| formula | system | method | remark | result |
|---|---|---|---|---|
| oxidation of the Ge–Si bond in SiGe (modeled by the cluster Ge(SiH3)2(OH)-SiH3) by H2O2 combined with NH3 in aqueous solution | 3 extra explicit water molecules, etchant 1 M with components pre-complexed, non-lowest alternative, multi-step oxidation | r2SCAN-D4/SMD//B3LYP-D4 | this method missed its lab check; the vibrations don't confirm a saddle; ωB97M-V's barriers for Ge and SiGe are far above those from measured etch rates | activation free energy at 25 °C (largest rise from the reactants or any earlier minimum) 37.7 kJ mol⁻¹ |
| Sn-O bond cleavage of the Sn silicate cluster model SnF3-OSi(OH)3 by acid hydrolysis with H3O⁺ in water | microsolvated by 3 additional H2O, c(etchant) = 1 mol/L, bond hydrolysis | ωB97M-V/C-PCM//B3LYP-D4 | this method missed its lab check; the metal has fewer neighbors than in many solids, so may react far more easily than its film; the metal may hold too few waters; ωB97M-V's barriers on metals are below measured ones; forms with a further bridge, which can be much lower, were left out | activation free energy at 25 °C (largest rise from the reactants or any earlier minimum) 41.6 kJ mol⁻¹; decadic logarithm of the Eyring–Polanyi rate per bond in s⁻¹ at 25 °C with etchant at 1 mol dm⁻³ 5.5 |
| wet-etch step in which aqueous OH⁻ breaks the Si-O bond of the SiO2 cluster model Si(OH)3-OSi(OSiH3)3 | associative attack at 1 molar etchant, with 3 more water molecules included explicitly | PBE0-D3(BJ)/SMD//B3LYP-D4 | this method missed its lab check | activation free energy at 25 °C (largest rise from the reactants or any earlier minimum) 59.8 kJ mol⁻¹; decadic logarithm of the Eyring–Polanyi rate per bond in s⁻¹ at 25 °C with etchant at 1 mol dm⁻³ 2.3 |
| W-N scission by HCl at an oxidized W nitride surface (aqueous, cluster model WO2(OH)-NHWO2OH) | with 3 extra waters treated explicitly, 1 mol L⁻¹ preassembled etchant, metal first coordinates the incoming group | r2SCAN-D4/SMD//B3LYP-D4 | this method missed its lab check; the metal has fewer neighbors than in many solids, so may react far more easily than its film; the metal may hold too few waters; ωB97M-V's barriers on metals are below measured ones; forms with a further bridge, which can be much lower, were left out | activation free energy at 25 °C (largest rise from the reactants or any earlier minimum) 19.9 kJ mol⁻¹; log10 of the Eyring rate constant per bond (s⁻¹) at 25 °C and 1 M preassociated etchant 9.3 |
| aqueous cleavage of the Ge-Ge bond of Ge(OH)-Ge at a corner of a ten-atom cage cut from germanium and capped with H, as on a (111) face (a cluster model of germanium) by F⁻ | 3 additional explicit water molecules, 1 M etchant, direct pathway without adduct formation | ωB97M-V/SMD//B3LYP-D4 | this method missed its lab check; ωB97M-V's barriers for Ge and SiGe are far above those from measured etch rates | activation free energy at 25 °C (largest rise from the reactants or any earlier minimum) 141.9 kJ mol⁻¹; decadic logarithm of the Eyring–Polanyi rate per bond in s⁻¹ at 25 °C with etchant at 1 mol dm⁻³ -12.1; log_10 of the per-bond second-order Eyring rate constant (M⁻¹ s⁻¹) at 25 °C in the dilute limit -12.1 |
| the aqueous cleavage of the Si-Si bond of SiF3-SiH2OH (a cluster model of silicon) by HF2⁻ | 3 further explicit waters, etchant at 1 mol/L, associative path | PBE0-D3(BJ)/SMD//B3LYP-D4 | this method missed its lab check | activation free energy at 25 °C (largest rise from the reactants or any earlier minimum) 70.2 kJ mol⁻¹; decadic logarithm of the Eyring–Polanyi rate per bond in s⁻¹ at 25 °C with etchant at 1 mol dm⁻³ 0.5 |
| the aqueous cleavage of the Si-O bond of Si(OH)2-O in the ring Si(OH)2O(SiH2O) (a cluster model of strained SiO2) by H3PO4 with H3O⁺ | 3 further explicit waters, etchant at 1 mol/L, its parts already together, associative path | PBE0-D3(BJ)/SMD//B3LYP-D4 | this method missed its lab check | activation free energy at 25 °C (largest rise from the reactants or any earlier minimum) 30.5 kJ mol⁻¹; log10 of the Eyring rate constant per bond (s⁻¹) at 25 °C and 1 M preassociated etchant 7.4 |
| the aqueous cleavage of the Ge-Si bond of GeH2F-SiH3 (a cluster model of SiGe) by water | 3 further explicit waters, in pure water, an alternative to the lowest path found, associative path | DLPNO-CCSD(T)/CBS//B3LYP-D4 plus ωB97M-V/SMD solvation | this method missed its lab check; rough, as a constrained structure stands in for a saddle; ωB97M-V's barriers for Ge and SiGe are far above those from measured etch rates | activation free energy at 25 °C (largest rise from the reactants or any earlier minimum) 183.8 kJ mol⁻¹ |